First-principles data

Calculations on Rb2LiVS4 in Fddd (at 300 K) with r2SCAN+rVV10 yield a frequency below which heat is carried (50%) of 48 cm-1 and a frequency below which heat is carried (90%) of 227 cm-1.
Calculations on strontium magnesium antimonide (SrMg5Sb4) in P-3m1, trigonal (T = 300 K) with r2SCAN+rVV10 yield a frequency below which heat is carried (50%) of 51 cm-1 and a frequency below which heat is carried (90%) of 103 cm-1.
Calculations on strontium aluminum arsenide (Sr3Al2As4) in C2/c, monoclinic (T = 600 K) with r2SCAN+rVV10 yield a frequency below which heat is carried (50%) of 39 cm-1 and a frequency below which heat is carried (90%) of 124 cm-1.
With r2SCAN+rVV10, we obtain for magnesium mercury tin phosphide (MgHgSn2P4) in I-4, tetragonal (T = 600 K) a frequency below which heat is carried (50%) of 28 cm-1 and a frequency below which heat is carried (90%) of 109 cm-1.